According to hybrid DFT (HSE06), Bi_Sn in AsAuSn (P3m1, No. 156) (sublattice concentration 1/9) (remark: doubtful: it includes the strain energy of another functional's geometry) has a ΔE_sub of 0.3 eV.
At the hybrid DFT (HSE06) level, Bi_Te (site 2 of 2) in Ge6SSe3Te2 (P1, No. 1) (sublattice concentration 1/8) (remark: doubtful: it includes the strain energy of another functional's geometry) shows a ΔE_sub of 1.4 eV.
According to MACE-MPA-0 (machine-learned potential), Al_Sn in GeSe3Sn (P-31m, No. 162) (sublattice concentration 1/6) (remark: doubtful: it includes the strain energy of another functional's geometry) has a ΔE_sub of -1.0 eV.
At the rMS-RPBEl level, Pt_Ru in CoRuSi3V (R3m, No. 160) (sublattice concentration 1/4) (remark: doubtful: it includes the strain energy of another functional's geometry) shows a ΔE_sub of -0.9 eV.
According to hybrid DFT (HSE06), Hg substituting for In in LiInPb2O6 (R3) (1 in 4) (remark: doubtful: it includes the strain energy of another functional's geometry) has a ΔE_sub of 5.5 eV.
According to DFT (r2SCAN), Mo_V in IrV3Zr2 (R-3m, No. 166) (sublattice concentration 1/12) has a ΔE_sub of 0.2 eV.
According to hybrid DFT (HSE06), Zn_In in Hf6In2S (Fm-3m, No. 225) (sublattice concentration 1/8) (remark: doubtful: it includes the strain energy of another functional's geometry) has a ΔE_sub of 1.0 eV.
According to vdW-DF-C09, Se_S in FeLu2S4 (Fd-3m, No. 227) (sublattice concentration 1/16) (remark: doubtful: it includes the strain energy of another functional's geometry) has a ΔE_sub of 0.7 eV.
According to r2SCAN+SOC, In_Cd (site 1 of 3) in ordered Cd0.75Zn0.25Se0.5Te0.5 (Pmm2, No. 25) (sublattice concentration 1/12) (remark: doubtful: it includes the strain energy of another functional's geometry) has a ΔE_sub of 1.0 eV.
According to SCAN, Na_Sn in O4Sn2Ti (P4_2/mbc, No. 135) (sublattice concentration 1/8) (remark: doubtful: it includes the strain energy of another functional's geometry) has a ΔE_sub of -0.6 eV.
According to PET-OMat-S (machine-learned potential), Br_Se (site 2 of 3) in ordered PtSe1.2Te0.8 (P-1, No. 2) (sublattice concentration 1/12) (remark: doubtful: it includes the strain energy of another functional's geometry) has a ΔE_sub of 0.4 eV.
According to DFT (PBEsol), As_N in BiCsN (C2/m, No. 12) (sublattice concentration 1/8) has a ΔE_sub of 1.2 eV.
According to OFR2, Al_Zn in Ni2VZn (P4/mmm, No. 123) (sublattice concentration 1/8) (remark: doubtful: it includes the strain energy of another functional's geometry) has a ΔE_sub of -0.6 eV.
According to DFT (PBEsol), Pt substituting for Ni in CoNiAl6 (P-6m2) (1 in 4) has a ΔE_sub of -0.8 eV.
At the PET-OMAD-S (machine-learned potential) level, Sb_Sn (site 3 of 3) in S4Se4Sn3Ti (Pm, No. 6) (sublattice concentration 1/6) (remark: doubtful: it includes the strain energy of another functional's geometry) shows a ΔE_sub of 0.6 eV.
At the r2SCAN+D3(BJ) level, Ga substituting for Hg in Hg2As3Br (C2/c) (1 in 12) (remark: doubtful: it includes the strain energy of another functional's geometry) shows a ΔE_sub of 0.2 eV.
According to DFT (r2SCAN), Na_Ge in MgAgAs-type GePtTi (sublattice concentration 1/8) has a ΔE_sub of 3.8 eV.
According to optB88-vdW, I substituting for Se in K2HgGeSe4 (I-42m) (1 in 16) (remark: doubtful: it includes the strain energy of another functional's geometry) has a ΔE_sub of -0.1 eV.
At the PET-MAD-S 1.6 (machine-learned potential) level, Al_Ge in AuGeLaSr (F-43m, No. 216) (sublattice concentration 1/8) shows a ΔE_sub of 1.1 eV.
According to DFT (r2SCAN), N_C (next to 4 Si) in C3Si2W (P3m1, No. 156) (sublattice concentration 1/12) has a ΔE_sub of -1.4 eV.
According to r2SCAN+D3(BJ)-ATM, Ti substituting for Hf in HfNbWC3 (P3m1) (1 in 4) (remark: doubtful: the cells may differ in a second way, such as a distortion that only some of them made, so their differences needn't come from the stated change) has a ΔE_sub of -0.1 eV.
According to SevenNet-l3i5 (machine-learned potential), Si_Ge (4-fold site) in CeGe3Ir (I4mm, No. 107) (sublattice concentration 1/15) has a ΔE_sub of -0.3 eV.
At the hybrid DFT (HSE06) level, Ge_Sb (9-fold site) in BaPd6Sb4 (P-6m2, No. 187) (sublattice concentration 1/12) shows a ΔE_sub of 0.3 eV.
According to r2SCAN+SOC, Re_Ti in L21 AlCu2Ti (sublattice concentration 1/8) has a ΔE_sub of 2.8 eV.